First-principles data

| Compound | Space group | Case | Method | Calculated bandgap [eV] |
|---|---|---|---|---|
| monoclinic Nb2S2Se4W | Cm | - | rVV10 | 0.00 |
| monoclinic PtSiY2(001) | P21/m | 7.3 Å thick film | HSEsol+SOC | 0.00 |
| rhombohedral F6PbPd | R-3m | - | DFT-HSE06 | 3.44 |
| monoclinic AsIn4NP2(010) | Cm | 10.1 Å thick film | DFT-HSE06 | 1.15 |
| tetragonal CaCuGe2Pt(100) | I-4m2 | 4.2 Å thick film | DFT-HSE06 | 0.00 |
| In2ZrTe3 | C2/m | (010) surface, 6.4 Å film | HSEsol | 0.43 |
| rhombohedral potassium hexafluoroiridate(V) | R-3m | (11-20) facet, 7.6 Å thick film | DFT-r2SCAN | 0.41 |
| ScPdGa | Pnma | - | DFT-PBEsol | 0.00 |